First-principles data

Crystal & Space group & Method & Remark & Mixing energy relative to Nb$_2$Ir$_2$GaBi and Nb$_2$Ir$_2$GaSb in the I-42d structure [meV per atom] \\
\hline
Nb$_4$Ir$_4$Ga$_2$BiSb & I-4, No. 82 & vdW-DF-cx & doubtful: it includes the strain energy of another functional's geometry & 1.768 \\